Computed values

P-6m2 TaN(10-10) on Fm-3m NiO(100); r²SCAN+rVV10 (remark: this method failed a lab check: work of separation); work of interfacial separation 2.89 J/m^2
film of tetragonal BaHI(001) on zinc-blende BeTe(110); r²SCAN+rVV10 with HSE06 band edges; barrier height for holes going from BaHI to BeTe -0.69 eV; barrier height for electrons going from BeTe to BaHI 0.42 eV
monoclinic Cu2SiS3(010) on a half-Heusler NbFeSb(110) substrate; r²SCAN+rVV10; work of interfacial separation 1.94 J/m^2; d_min (film–substrate) 2.19 Å; potential step due to the interface dipole 1.05 eV
Y/ZnO(10-10) interface; r2SCAN; γ_int -9.73 J/m^2
hexagonal Ti2AlC(0001) on a monoclinic AlGa3N4(010) [wurtzite (11-20)] substrate; r²SCAN+rVV10 (remark: this method failed a lab check: work of separation); work of interfacial separation 3.72 J/m^2
amorphous Hf0.9Mg0.1O1.38N0.35 on SiGe; r2SCAN (remark: a learned potential made the glass; this method failed its lab check); gate dielectric density 8.990 g/cm³; high-frequency dielectric constant of the insulator 4.645
film of a-Mg0.6Be0.4O on GaN; r2SCAN (remark: a learned potential made the glass); gate dielectric density 2.730 g/cm³; high-frequency dielectric constant of the insulator 2.756
fcc Pt(111) on a rhombohedral ZnSnF6(01-12) substrate; r²SCAN+rVV10 (remark: this method failed a lab check: work of separation); work of interfacial separation 0.35 J/m^2
monolayer phosphorene stacked on monolayer PtSe2; r²SCAN+rVV10 with HSE06 band edges (remark: this method failed a lab check: barrier for holes); barrier height for holes going from PtSe2 to phosphorene -0.416 eV
Fm-3m MgO(100) on Ima2 Ba2In2O5(100); r²SCAN+rVV10; d_min (film–substrate) 1.96 Å
Cr(110) on BN(0001) (layered boron nitride structure); r²SCAN+rVV10 with HSE06 band edges; φBn 2.25 eV
monoclinic CuAl(001)/tetragonal InGaP2(100) [zincblende (110)] interface; r²SCAN+rVV10 with HSE06 band edges (remark: this method failed a lab check: a barrier's change between two metals on one substrate); φBn 0.81 eV; φBp 0.97 eV
film of a-B0.6Sc0.4O1.5 on 4H-SiC; dielectric-dependent PBE0 (remark: a learned potential made the glass); computed Eg (insulator) 7.756 eV
β-Al1.25In0.5Ga0.25O3/β-Al0.25Ga1.75O3 on β-Al1.25In0.5Ga0.25O3(010); a dielectric-dependent hybrid with spin–orbit coupling (remark: this method failed a lab check: barrier for holes); barrier height for holes going from β-Al1.25In0.5Ga0.25O3 to β-Al0.25Ga1.75O3 -0.188 eV
hexagonal V2AlC(0001) on a rhombohedral CuRhO2(11-20) substrate; r²SCAN+rVV10 (remark: this method failed a lab check: work of separation); work of interfacial separation 4.82 J/m^2
tetragonal MgF2(100) on a bcc Mo(110) substrate; r²SCAN+rVV10 (remark: an idealized interface; this method failed its lab check); ion-clamped inverse interfacial capacitance Ci⁻¹ 0.5 m²/F; extra SiO₂-equivalent thickness with electronic screening only 0.2 Å
monolayer GeSe stacked on monolayer ZrNI; r²SCAN+rVV10 with HSE06 band edges; barrier height for electrons going from ZrNI to GeSe 1.065 eV
cubic Ca(100)/cubic MgRh2O4(100) interface; r²SCAN+rVV10 with HSE06 band edges (remark: this method failed a lab check: a barrier's change between two metals on one substrate); φBn 1.95 eV; φBp 1.17 eV
I4/mmm WSi2(001) on Cmce P(010); r²SCAN+rVV10 (remark: this method failed a lab check: work of separation); work of interfacial separation 1.16 J/m^2
Al3Be/a-SiO2; r²SCAN with HSE06 band edges (remark: a learned potential made the glass; doubtful); φBp 5.386 eV
Te-doped MoSi2(110)/Si(111) interface (Te on Si site), areal density 1.95 × 10¹⁴ cm⁻²; HSE06 (remark: a lone dopant may differ; an idealized interface; the same calculation in r2SCAN failed its lab check); electron SBH 0.32 eV; barrier height for hole injection from the contact 0.83 eV
crystalline Nb3WC4/a-HfO2, with 4.5 O/nm² at the interface; r²SCAN with HSE06 band edges (remark: a learned potential made the glass; doubtful); φBp 3.891 eV
CuTa on amorphous HfO2; r2SCAN (remark: a learned potential made the glass; this method failed a lab check: effective work function on HfO₂); gate electrode EWF 3.922 eV
single-layer BiOCl/Ga(010); r²SCAN+rVV10; unrelaxed W_sep 0.245 J/m^2; interfacial separation d_int 3.235 Å; contact work function 4.865 eV
zircon-type HfSiO4(101) on a fluorite-type NiSi2(110) substrate; r²SCAN+rVV10 (remark: an idealized interface; this method failed its lab check); inverse areal capacitance of the interface with ions free to relax 0.6 m²/F; relaxed-ion interfacial contribution to the equivalent oxide thickness 0.2 Å
HfPt3/GaN(000-1) interface; r2SCAN; γ_int 1.51 J/m^2
junction between ZnS0.125Se0.375Te0.5 and InP, strained to InP (110); HSE06 with spin–orbit coupling; barrier height for holes going from ZnS0.125Se0.375Te0.5 to InP 0.030 eV; computed energy gap of ZnS0.125Se0.375Te0.5 1.891 eV; computed energy gap of InP 1.384 eV
Rh3Ti/a-Al2O3; r2SCAN (remark: a learned potential made the glass); electrode work function (WF) after interface cleavage 4.279 eV; rigid work of separation 1.915 J/m^2
P in place of Ge or Si at the interface of SiO2 on Si0.75Ge0.25(001), 1.66×10¹⁴ per cm²; r2SCAN (remark: a nearly equal site gives another shift; an idealized interface; this method failed its lab check); dopant energy at the interface relative to that in bulk Si0.75Ge0.25 -0.06 eV
As-doped Er3Si5(11-21)/Si(001) interface (As on Si site), areal density 1.69 × 10¹⁴ cm⁻²; HSE06 (remark: a lone dopant may differ; an idealized interface; the same calculation in r2SCAN failed its lab check); segregation energy relative to bulk silicon -1.39 eV; dopant energy at the interface relative to that in bulk Er3Si5 -0.53 eV; E(impurity in Er3Si5) − E(impurity in Si) -0.87 eV
cubic Ca(111) on a rhombohedral YOF(0001) substrate; r²SCAN+rVV10; d_min (film–substrate) 2.30 Å; potential step due to the interface dipole 1.19 eV
Au(001) on Al2O3(100) (β-gallia structure); r²SCAN+rVV10 (remark: this method failed a lab check: a work of adhesion's change between two substrates); work of separation (WoS) 0.56 J/m^2; work of adhesion Wad (at most 2γ_metal) 0.56 J/m^2; contact angle 127 degrees; vs measured: Au on Al2O3 (α): work of adhesion = 0.53 J/m² (solid metal, hydrogen atmosphere, high temperature, contact angle)